| Compound | Space group | Case | Theory | Remark | Result |
|---|---|---|---|---|---|
| AgGe | P6/mmm | - | PBEsol | - | formation energy 0.3 eV per atom |
| Ag3CuSe2 | Ibam | - | PBEsol | doubtful: it relaxed to a cell whose proportions differ from the given one's by over 8% | energy relative to the R32 structure 5.11 meV/atom |
| Y6CP2S3 | C2/m | - | OFR2 | - | density of states within about 0.4 eV of the Fermi level 0.260 states/eV per atom |
| NiAg2CuSn4 | C2/m | - | SevenNet-l3i5 (machine-learned potential) | - | lowest optical phonon at the zone centre (negative if imaginary) 37.98 cm⁻¹ |
| VW4Ge3 | I4/mcm | - | PBEsol | - | formation energy 0.0 eV per atom |
| Ru3Ge | P63/mmc | - | PBEsol | - | density of states within about 0.2 eV of the Fermi level 1.483 states/eV per atom; shear modulus (Hill average) 22.53 GPa; Young's modulus (Hill average) 65.82 GPa; elastic constant C11 315.1 GPa; elastic constant C12 291.8 GPa; elastic constant C13 210.7 GPa |
| Zr2VGe6 | C222 | - | WC | - | density of states within about 0.2 eV of the Fermi level 0.388 states/eV per atom |
| SnNi2AuIn2 | Cmmm | - | r2SCAN | - | volume 19 Å³ per atom |
| TaRuCoGa | F-43m | (111) biaxial strain, ε = +2% | OFR2 | - | net magnetic moment 0.3 μB per atom |
| Ti2RhAl2 | R3m | - | PBEsol | doubtful | lattice constant c 32.58 Å |
| Ge2Si7C3 | Cm | - | N12 | - | density of states within about 0.4 eV of the Fermi level 0.108 states/eV per atom |
| copper metagermanate | P21/c | - | BEEF-vdW | - | density of states within about 0.4 eV of the Fermi level 0.461 states/eV per atom |